Simulation summary

magnesium monoxide, B_i, N_defect = 1e20 cm^-3, charge state +3, free-carrier scattering omitted by r²SCAN + T-matrix and Boltzmann transport (remark: this method missed its lab check on dopants that give free carriers; the defect's scattering is probably a little low) => mean phonon-defect scattering rate from the force-constant change alone (2 THz) 7.1 ns⁻¹, mean phonon-defect scattering rate from the force-constant change alone (3 THz) 36 ns⁻¹, mean phonon-defect scattering rate from the force-constant change alone (4 THz) 97 ns⁻¹, mean phonon-defect scattering rate from the force-constant change alone (6 THz) 260 ns⁻¹, mean phonon-defect scattering rate from the force-constant change alone (8 THz) 230 ns⁻¹, mean phonon-defect scattering rate from the force-constant change alone (12 THz) 290 ns⁻¹
gaseous LaOBr, name: bromooxolanthanum by r²SCAN-D4//ωB97X-D3(BJ) (remark: not checked against measurements) => vertical ionization energy 8.70 eV, adiabatic ionization energy 8.85 eV, vertical electron affinity 0.99 eV, adiabatic electron affinity 1.03 eV, anion vertical detachment energy 1.10 eV
amorphous gallium-zinc oxide (1:5 Ga:Zn), Zn atom (neighbours O at 1.91, 2.01, 2.03 and 2.06 Å; nearest metal Zn at 2.74 Å; 5.19 Å from the defect) at an O vacancy (charge +1; the missing O was bonded to 4 Zn; nearest metals Zn at 1.6 Å, Zn at 2.1 Å, Zn at 2.7 Å, Zn at 2.7 Å and Ga at 3.2 Å) by DFT-r2SCAN (remark: not checked against measurements; a learned potential made the glass; the isotropic part lacks core polarization; this form is never the stable one in HSE06) => isotropic ⁶⁷Zn hyperfine coupling 10.9 MHz, principal ⁶⁷Zn hyperfine value (smallest in size) 10.1 MHz, principal ⁶⁷Zn hyperfine value (middle in size) 10.8 MHz, principal ⁶⁷Zn hyperfine value (largest in size) 11.7 MHz
amorphous In-Ga-Zn oxide (In:Ga:Zn = 1:1:4), Zn atom (bonded to 4 O; 3.85 Å from the defect) at interstitial H (charge -1; as H on metal; nearest metals Ga at 1.6 Å, In at 2.2 Å, Zn at 2.5 Å, In at 3.4 Å and Ga at 3.5 Å) by LAK on r²SCAN geometries (remark: such values missed their lab check; a learned potential made the glass; usually not the lowest form at this charge; includes a lasting rearrangement of the glass; the sign means little, as η is near 1) => quadrupole coupling C_Q of ⁶⁷Zn -18.7 MHz
homogeneous gas reaction MoOCl4 + SiH2Cl2 → Mo(SiH2ClO)Cl5 (addition route) by transition-state theory with Eckart tunneling on ωB97M-V//ωB97X-D3(BJ) (remark: not checked against measurements; may be far slower at low pressure) => log10 of the rate constant in cm³ molecule⁻¹ s⁻¹ (100 °C, high-pressure limit) -32.0, log10 of the rate constant in cm³ molecule⁻¹ s⁻¹ (200 °C, high-pressure limit) -28.5, log10 of the rate constant in cm³ molecule⁻¹ s⁻¹ (300 °C, high-pressure limit) -26.1, log10 of the rate constant in cm³ molecule⁻¹ s⁻¹ (400 °C, high-pressure limit) -24.4
monoclinic HfO2 (P21/c), F on O's site next to N on O's site, charge +1, spin 1/2, on the O site with 3 Hf at a mean 2.08 Å and the O site with 3 Hf at a mean 2.08 Å, about C1 symmetry, nucleus: F with 3 Hf at 2.17 to 2.28 Å and 1 O at 2.48 Å, part of the defect, 2.76 Å from the atom with the most spin by DFT-HSE06 (remark: this charge is never the stable one) => net spin on the atom (in its Voronoi cell) 0.007 electrons, net p spin on the atom (in its PAW sphere) 0.004 electrons
transition state in the aqueous cleavage of the In-N bond of In(OH)F(H2O)-NHIn(OH)2(H2O) (a cluster model of InN) by acid hydrolysis with H3O⁺, 3 further explicit waters, etchant at 1 mol/L, hydrolysis; at this point: In-N breaks and 2 H transfers by B3LYP-D4/C-PCM => In-N distance (bond to the leaving group) 3.033 Å, magnitude of the imaginary frequency 144 cm-1
*SiHBr → *SiH + *Br on t-WSi2(112) (tetragonal phase, Si-terminated) by optB88-vdW//rev-vdW-DF2 (remark: the same calculation in rev-vdW-DF2 missed its lab check; the surface itself rearranges) => activation barrier from the adsorbed reactant 0.15 eV
a-Al2O3/a-In3GaZn2O8 interface with a nearby oxygen vacancy, 0.4 Å into the amorphous In3GaZn2O8 from interface 1, total charge 0, reaction: the O vacancy + H2 → 2 H on its cations by RPBE (remark: one path at one site in one model; not checked against measurements) => energy of the initial state relative to the neutral site alone and H2 in the gas 0.79 eV, energy of the transition state relative to the neutral site alone and H2 in the gas 1.48 eV, energy of the final state relative to the neutral site alone and H2 in the gas 0.51 eV
diamond-cubic Ge (Fd-3m), B on Ge's site next to a vacancy of Ge, at the measured lattice, charge 0, spin 1/2, about Cs symmetry, nucleus: Ge with 4 Ge at 2.45 to 2.46 Å, 4.09 Å from the atom with the most spin by r²SCAN on HSE06 geometries (remark: sensitive to the k-mesh) => net spin on the atom (in its Voronoi cell) 0.036 electrons
α-trisilicon tetranitride, Na_i by DFT-r2SCAN (remark: may be far off, from a poor partition) => Bader charge of the Na atom (defect charge +1) 0.86 e
the gas-phase dissociative electron attachment e⁻ + TeO(OH)2 → Te(OH)2 + O⁻ by ωB97M-V//ωB97X-D3(BJ) (remark: not checked against measurements) => thermochemical threshold energy at 0 K 2.56 eV
gas-phase reaction Nb(OtBu)5 + H2O → Nb(OH)(OtBu)4 + tBuOH by ωB97M(2)//PBE0-D3(BJ) (remark: not checked against measurements) => reaction enthalpy at 298 K 2.7 kJ/mol
a-C:H with 36 at.% H (modeled as C96H54), one triplet O2 molecule by r²SCAN+rVV10 (remark: not checked against measurements; the glass is a bond-switching model; the search can miss sites where the gas takes an electron or reacts; in some cells another electronic state may be lower) => solution energy at the lowest site (from the free gas, negative if bound, median over 5 cells) -0.32 eV, solution energy at the lowest site with zero-point energy (from the free gas, negative if bound, median over 5 cells) -0.31 eV
Sb_Si substitutional defect at the coincidence-site interface of tetragonal-phase MoSi2(110) and Ti-terminated TiN(111), one solute atom per 0.71 nm², with TiN strained 0.9% and 0.6% to fit a 4:9 surface-cell match at 0.1° rotation by RPBE (remark: the same calculation in r2SCAN missed its lab check; an idealized interface, with no sites tried inside the TiN; the conductor would break within itself first) => Rice-Wang change in the work of separation per solute atom (negative if embrittling) (solute on the MoSi2 fracture surface) -1.97 eV
molybdenum (No. 229), Os_Mo at the unstable stacking fault along the 1/2[11-1] slip path on (112) by PBEsol on r²SCAN geometries (remark: not checked against measurements) => segregation energy (on the site nearest the fault plane, negative if bound) -0.586 eV
gaseous Mo(OMe)4 by ωB97M-V//PBE0-D3(BJ) (remark: a ground state's spin is unsure) => ground-state spin multiplicity 1
densified a-SiO2, one CH4 molecule, transition-state structure in the ring of 7 Si and 7 O forming one cell's limiting constriction, whose centre lies 1.84 Å from the nearest atom of the undistorted network, shortest contact 1.82 Å from guest H to host O by r²SCAN+rVV10 (remark: the glass is a bond-switching model) => harmonic wavenumber of the guest with the glass held still (7th highest mode) 1390 cm-1, harmonic wavenumber of the guest with the glass held still (8th highest mode) 1380 cm-1, harmonic wavenumber of the guest with the glass held still (9th highest mode) 1340 cm-1, harmonic wavenumber of the guest with the glass held still (10th highest mode) 560 cm-1, harmonic wavenumber of the guest with the glass held still (11th highest mode) 520 cm-1, harmonic wavenumber of the guest with the glass held still (12th highest mode) 420 cm-1
hexagonal wurtzite AlN having Be on 12.5% of its cation sites and compensating vacancies on 4.17% of its N sites, stress-free, Al42Be6N46 SQS supercell, one configuration by DFT-PBEsol (remark: the same calculation in HSE06 missed its lab check) => calculated band gap (counting any defect levels) 2.09 eV
IrF3_ads on iridium (211) by rev-vdW-DF2 (remark: some starts fell apart, so it may be short-lived) => shortest bond from adsorbate Ir to surface Ir 2.63 Å, shortest bond from adsorbate F to surface Ir 2.12 Å, longest Ir-F bond length within the adsorbate 2.05 Å
bare Co(0001), reaction Hf(NMe2)4 → Hf(NMe2)3* + NMe2* (Hf(NMe2)4 = tetrakis(dimethylamido)hafnium) at a full inhibitor layer of aniline (bound by aniline → C6H6N* + ½ H2; 2.0 per nm²), less one molecule per cell,, 1.47 nm² cell by optB88-vdW//r²SCAN+rVV10 (remark: not checked against measurements; from a constrained structure, not a true saddle; the top may be a constrained point on the way into the layer) => transition-state energy (relative to the separated reactants) -1.27 eV
h-BN-like Al0.67Sc0.33N with 16.7% La substitution on the cation sublattice, layers constrained to be planar, -1% biaxial strain relative to the wurtzite phase's (0001) plane, one Al24Sc16La8N48 SQS cell by HSE06 on r²SCAN+rVV10 geometries (remark: this method missed its lab check) => calculated band gap (counting any defect levels) 2.32 eV
CF2 adsorbed on bare AlN(10-10), coverage 1.08 per nm², reacted: split into CF (on Al and N) and F (on Al), 1 C-F bond opened by r²SCAN+rVV10 (remark: not checked against measurements; other products may be lower) => reactive adsorption energy from the gas (negative if exothermic) -5.14 eV
gaseous TiF2 by ωB97M-V//PBE0-D3(BJ) => energy of the broken-symmetry singlet relative to the triplet 32.7 kJ/mol